Calculated properties

When Ga on Hf's site next to Si on Hf's site in HfZrO4 [Pc] (polar orthorhombic phase, Hf and Zr in alternate (001) planes, charge 0, spin 1/2, about C1 symmetry, nucleus: Si with 6 O at 1.74 to 1.91 Å, part of the defect, 1.74 Å from the atom with the most spin) is calculated with r2SCAN on HSE06 geometries (remark: a lower, rearranged state exists; the isotropic part lacks core polarization), the isotropic hyperfine interaction with the ²⁹Si nucleus is 31.3 MHz and the anisotropic ²⁹Si hyperfine constant b (A∥ = a + 2b) is -0.68 MHz.
When an ordered monolayer of the alcohol C18H38O (R-OH → RO* + ½ H2, R = octadecyl) on Au(111) (clean surface) (1-molecule cell, 4.58 molecules/nm²) is calculated with BEEF-vdW on rev-vdW-DF2 geometries (remark: not checked against measurements; without the herringbone reconstruction), the per-molecule reaction energy ΔEr (from the uncoated surface and gaseous reactant, ΔEr < 0 favorable) is 0.04 eV and the Φ_bare is 5.33 eV.
When Se on C's site in 4H-SiC [P63mc] (4H polytype, charge +1, spin 1/2, on the hexagonal site of C, about Cs symmetry, nucleus: C with 4 Si at 1.85 to 1.89 Å, 4.4 Å from the atom with the most spin, mean of 3 alike) is calculated with r2SCAN on HSE06 geometries, the Voronoi spin population of the atom is 0.011 electrons.
We ran PBEsol on a random distribution of interstitial nitrogen in cubic IrAl [#221] (concentration of 11.8 per 100 lattice sites, initially placed at the site identified by a DFT search) (remark: the interstitials may not be on their most stable site; many interstitials left their starting site; not fully relaxed) and found that its change in energy per interstitial if begun instead on the site that a learned potential chose is -0.03 eV.
When the gas-phase protolysis WCl6 + H2O2 → W(OOH)Cl5 + HCl is calculated with CCSD(T)//ωB97X-D3(BJ) (ωB97X-V for some structures) (remark: the same calculation in ωB97M-V missed its lab check on activation energies; its basis overbinds saddles with such heavy atoms, so the barrier is probably too low), the ΔH‡ (298 K, singlet path, vs. separated reactants) is 77.8 kJ/mol.
We ran r2SCAN+rVV10 on a gain peak (mostly the C-H stretch of CH bonded to two C and Hf) in the infrared difference spectrum (after less before, reacting groups only, field normal to the surface, 20 cm-1 line width) of the step O-H* + Hf(MeCp)2Me(OMe) → O-Hf(MeCp)2Me* + MeOH on hydroxylated α-cristobalite SiO2(101) (single silanols, 4.9 OH/nm²) (1.6 nm² per periodic cell) (remark: such values missed their lab check in r2SCAN+rVV10; the product may have lower forms) and found that its ω_harm is 3227 cm^-1.
We ran r2SCAN+rVV10 on a single Si adatom on clean NiAl(110) and found that its nearest-neighbour distance to Ni at the preferred adsorption site is 2.24 Å, its vertical adatom height in the most favourable adsorption site, referenced to the clean surface's outermost atom is 1.62 Å, its Bader charge at the preferred adsorption site is -0.20 e and its abs(μ_spin) on the adatom (Hirshfeld, lowest site) is 0.00 μ_B.
We ran G0W0@ωB97X-D3(BJ)//ωB97X-D3(BJ) on gaseous CrO2Cl2 (name: dichlorodioxochromium) (remark: not checked against measurements) and found that its binding energy of occupied level 13 counted down from the HOMO, degenerate levels counted once is 30.0 eV.
When a Ga atom (with a share of the trapped electrons; neighbours O at 1.88, 1.91 and 1.93 Å; nearest metal In at 2.96 Å; 1.59 Å from the defect) at an O vacancy (charge 0; the missing O was bonded to 3 In and 1 Ga; nearest metals Ga at 1.6 Å, In at 2.0 Å, In at 2.6 Å, In at 2.6 Å and In at 3.6 Å) in amorphous oxide with a metal composition of In:Ga:Zn = 3:2:1 is calculated with HSE06 ΔSCF on r2SCAN geometries (remark: not checked against measurements; a learned potential made the glass), the Ga 2p core-level shift (CLS) from the mean Ga binding energy in the pristine film is -0.80 eV.
We ran HSE06-D3(BJ)//r2SCAN+rVV10 on the reaction O-H* + Hf(NMe2)4 → O-Hf(NMe2)3* + HNMe2 (first ligand exchange) on hydroxylated w-ZnO(10-10) (3.0 terminal OH, 3.0 bridging OH and 3.0 H2O per nm²) (in-plane supercell area 1.34 nm²) (remark: r2SCAN+rVV10 missed its lab check on barriers; a barrierless path may exist; includes a rearrangement after desorption) and found that its overall activation energy, largest rise from any state to a later one, with desorption included is 0.01 eV.
When an F atom (bonded to Si, and to Hf of the surface) of intact adsorbed SiMe3F on OH-terminated amorphous HfO2 (6.7 OH nm⁻²) (surface coverage 0.84 nm⁻²) is calculated with PBEsol ΔSCF on r2SCAN+rVV10 geometries (remark: its lab check passed, but had no case like this; one small patch, and a learned potential made the glass), the BE(F 1s) relative to E_vac of the surface prior to adsorption (single-line experimental calibration) is 691.45 eV.
When the ligand redistribution IrCl(CO)3(g) + Si2H6(g) → IrH(CO)3(g) + SiH3SiH2Cl(g) is calculated with ωB97X-D3(BJ), the length of the reacting Ir–Cl bond in the first reactant is 2.33 Å, the MBO of the reacting Ir–Cl bond in reactant 1 is 0.75, the Ir partial charge in the first reactant (Hirshfeld scheme) is 0.00 e, the internuclear distance of the reacting Si–H bond in the second reactant is 1.49 Å, the MBO(Si–H) for the reacting bond in the second reactant is 0.95 and the Hirshfeld stockholder charge on the Si atom where the second reactant reacts is 0.2 e.
When the Se–Ni complex (Se_Si–Ni_i) in Si (silicon) (charge +1, spin 1/2, about Cs symmetry, nucleus: Si with 3 Si at 2.33 to 2.34 Å and 1 Se at 2.49 Å, with the most spin) is calculated with r2SCAN on HSE06 geometries (remark: probably depends on the cell's size; the isotropic part lacks core polarization), the isotropic hyperfine interaction with the ²⁹Si nucleus is -42.0 MHz and the anisotropic ²⁹Si hyperfine constant b (A∥ = a + 2b) is -15.7 MHz.
When tungsten thermal ALD on the W(110) surface by alternating WBr5 and Al(CH3)3 pulses (doses: 10 Pa for 2 s then 100 Pa for 10 s, with 5 s purges) is calculated with a mean-field microkinetic model on rev-vdW-DF2 (worse than guessing on published processes) (remark: this model missed its lab check; saturation is unsure, as dense layers rebuild the surface; no growth of W, with solid C favoured; that may be false, as this functional puts deposition too far uphill), the net per-cycle W growth at 100 °C is 0.00 atoms/nm², the net per-cycle W growth at 200 °C is 0.00 atoms/nm², the net per-cycle W growth at 300 °C is 0.00 atoms/nm² and the net per-cycle W growth at 400 °C is 0.00 atoms/nm².
We ran PBEsol on the band of the rock of CH3 bonded to N (the 3rd highest in wavenumber of 4 such; one mode per cell) at the reacting site after the step SiMe3(NMe2) → SiMe3* + NMe2* on bare (110)-oriented Mo (1.1 nm² per periodic cell) (remark: such values missed their lab check in r2SCAN+rVV10; the product may have lower forms) and found that its ω_harm is 1026 cm^-1.
We ran HSE06 on r2SCAN+rVV10 geometries on zinc blende ZnO with Zr on 2.08% of the cation sites and compensating vacancies on 2.08% of the cation sites (stress-free, one quasi-random Zn46ZrO48 cell) (remark: not checked against measurements) and found that its energy relative to the wurtzite-type (B4) structure is 27.7 meV per formula unit.
When an N atom (in C4H12N2Sb; bonded to 2 C and Sb; one of 2 alike) of the adsorbed product of the step N-H* + Sb(NMe2)3 → N-Sb(NMe2)2* + HNMe2 on β-Si3N4(0001) with 6.0 NH2 and 6.0 NH per nm² (coverage 0.67 per nm²) is calculated with r2SCAN on r2SCAN+rVV10 geometries (remark: the product may have lower forms; less sure, as electrons probably drifted into a level that the hole pulls down), the N Bader charge (core-hole state, incl. hole charge) is -1.18 e and the extra electrons in the adsorbate's Bader volumes with the core hole relative to the ground state (overestimate of charge transfer) is 0.15.
We ran TASK on oxygen vacancy near the interface of (1-100)-oriented GaN with SiO2 (layer: amorphous SiO2, distance from interface 1: 2.3 Å, bonded atoms: 2 Si) (remark: one site in one model; shallow levels aren't counted) and found that its lowest-energy charge state with the Fermi level at the GaN valence band edge is 2 e and its equilibrium charge state with EF at the conduction band edge of GaN is 0.00 e.
We ran r2SCAN+rVV10 on perovskite SrHfO3 with 1 Cd for Sr in 8 formula units (stress-free, space group P-4m2) (remark: not checked against measurements) and found that its maximum displacement of oxygen atoms from their ideal sites is 0.58 Å.
When interstitial hydrogen in amorphous indium gallium zinc oxide (In:Ga:Zn = 2:3:1) (174-atom model no. 8) is calculated with DD-PBE0 + transition-state theory with r2SCAN prefactors (remark: a learned potential made the glass; the activation energy is too high, to judge by measurements), the log10 of the diffusion prefactor in cm²/s (charge +1, 100 to 400 °C) is -1.2.
We ran LDA on Al-substituted polar orthorhombic HfO2 with Al on 12.5% of cation sites and 3.12% of the O sites vacant to compensate it ((111) epitaxial film, biaxial strain of 0%, alloy modelled by one Hf28Al4O62 SQS, spatially uniform switching where the spacer layers turn polar and the polar layers turn into spacers) (remark: the same calculation in r2SCAN+rVV10 missed its lab check; a more distorted form of the stress-free polar phase is lower; another path to the same state is lower; real films switch at far lower fields) and found that its intrinsic Ec from the steepest slope of the path (forward) is 6.7 MV/cm and its theoretical intrinsic coercivity from the steepest slope of the polarization-reversal path, backward is 5.5 MV/cm.
When La on Zr's site next to P on Si's site in ZrSiO4 [I41/amd] (in its lowest form at each charge) is calculated with DD-r2SCAN (remark: not checked against measurements), the relaxation volume in charge state +1 with the Fermi level at the valence band maximum is 16.5 Å3 and the relaxation volume at charge +1, Fermi level at the bottom of the conduction band is 20.8 Å3.
When interstitial O near the interface of amorphous SiO2 on monolayer MoS2 (7.8 Å into the amorphous SiO2 from interface 2, bonded to 1 O + 1 Si at charge 0, bonded to 2 Si at charge -2, Fermi level at the VBM of monolayer MoS2, against O2 molecules) is calculated with HISS (remark: one site in one model; not checked against measurements), the defect formation energy E_f for q = 0 is 1.52 eV, the defect formation energy E_f for q = -1 is 3.04 eV and the defect formation energy E_f for q = -2 is 3.84 eV.
We ran r2SCAN ΔSCF on r2SCAN+rVV10 geometries on a Pt atom (bonded to 4 C, and to N of the surface) of intact adsorbed Pt(MeCp)Me3 on bare (10-10) face of GaN (surface coverage 1.01 nm⁻²) (remark: not checked against measurements; partly dissociated, with a bond stretched by over 18%; at best metastable, as a reacted form is lower; less sure for a transition metal in a compound) and found that its core-level Pt 4f7/2 binding-energy shift (relative to Pt bonded to 8 C in gaseous Pt(MeCp)Me3) is -0.32 eV, its initial-state part of the Pt 4f7/2 shift (relative to Pt bonded to 8 C in gaseous Pt(MeCp)Me3) is 1.01 eV and its final-state (screening) part of the Pt 4f7/2 shift (relative to Pt bonded to 8 C in gaseous Pt(MeCp)Me3) is -1.33 eV.
We ran r2SCAN on HSE06 geometries on Tc on Ge's site in rutile GeO2 [P42/mnm] (charge +1, spin 1, about C2h symmetry, nucleus: O with 1 Tc at 1.91 Å and 2 Ge at 1.91 to 1.95 Å, 1.91 Å from the atom with the most spin, mean of 2 alike) (remark: the ground state is unsure; in a test radical the isotropic part was over 25% off the all-electron value) and found that its ¹⁷O Fermi contact term is -2.57 MHz and its A_dip(¹⁷O) (A∥ = A_iso + 2A_dip) is 1.75 MHz.
We ran dielectric-dependent range-separated hybrid r2SCAN on P on Cl's site in free-standing monolayer BiOCl (remark: a further charge may be stable) and found that its most stable charge state for EF at midgap is 2 e, its most positive stable charge state is 2 e and its minimum stable charge state is -2 e.
We ran ωB97M-V//ωB97X-D3(BJ) on the gas-phase oxidative addition Mo(EtCp)2 + NH3 → MoH(EtCp)2(NH2) (remark: this method missed its lab check on transition metals' reaction enthalpies) and found that its 298 K reaction enthalpy is -39.1 kJ/mol, its Gibbs free energy of reaction at 100 °C and 1 bar is 27.7 kJ/mol, its Gibbs free energy of reaction at 200 °C and 1 bar is 45.3 kJ/mol, its Gibbs free energy of reaction at 300 °C and 1 bar is 62.7 kJ/mol and its Gibbs free energy of reaction at 400 °C and 1 bar is 79.8 kJ/mol.
We ran rev-vdW-DF2 on r2SCAN+rVV10 geometries on the reaction Si-H + NH3 → Si-NH2 + H2 of one molecule with one Si-H bond in hydrogenated amorphous Si network (H12Si108) in which 10% of the atoms are H (on average for 3 bonds taken as representative) (remark: the same calculation in r2SCAN+rVV10 missed its lab check on reaction energies; a learned potential made the glass; some cells of the glass have a lower form) and found that its E(reacted glass) + E(gas-phase by-product) − E(pristine glass) − E(gas-phase reactant) is -0.12 eV.
When Si–Ge bond cleavage in Si(OH)F2-GeH3 (a cluster model of SiGe) by HF in aqueous solution (3 additional explicit water molecules, 1 M etchant, associative mechanism) is calculated with ωB97M-V/SMD//B3LYP-D4 (remark: this method missed its lab check), the Gibbs free energy of association of the separated reactants into the reactant complex at 25 °C is 22.7 kJ/mol, the ΔG(separated reactants → TS1) for Si-F formation with 2 H transfers at 25 °C is 36.2 kJ/mol, the G(adduct intermediate) − G(separated reactants) at 25 °C is 12.7 kJ/mol, the ΔG(separated reactants → TS2) for Si–Ge bond cleavage with 2 transfers of H at 25 °C is 72.4 kJ/mol and the Gibbs energy ΔG of the post-reactive complex relative to the reactants at infinite separation (25 °C) is -83.4 kJ/mol.
We ran ωB97X-D3(BJ) on the gas-phase protolysis MnCp2 + HCOOH → Mn(HCOO)Cp + CpH (remark: a ground state's spin is unsure) and found that its reaction entropy change ΔS at 298 K and a pressure of 1 bar is 20.3 J/(mol K) and its reaction zero-point energy change ΔE_ZPE is -0.8 kJ/mol.
We ran r2SCAN on HSE06 geometries on Pd on Ti's site in tetragonal SrTiO3 [I4/mcm] (charge -1, spin 1/2, about C1 symmetry, nucleus: O with 1 Ti at 1.93 Å, 1 Pd at 2.00 Å and 4 Sr at 2.65 to 2.83 Å, 2.0 Å from the atom with the most spin) (remark: some of the distortion may be the host's own; in a test radical the isotropic part was over 25% off the all-electron value) and found that its ¹⁷O Fermi contact term is -20.7 MHz and its A_dip(¹⁷O) (A∥ = A_iso + 2A_dip) is -3.52 MHz.
We ran r2SCAN on r2SCAN+rVV10 geometries on a Pca2_1 ZrO2 (111) slab in vacuum (6 cation layers) (polarization along c, 1 OH⁻ added on the face P points toward and 1 H⁺ on the face it points away from, 2 Gd replacing Zr with 1 O vacancy per 46 Å² cell, dopants in the first cation layer of the face P points away from) (remark: not checked against measurements; includes a lasting rearrangement of the host; sensitive to the arrangement of H) and found that its doping-induced change in the vacuum level difference (positive polar surface minus negative polar surface) is 0.73 eV.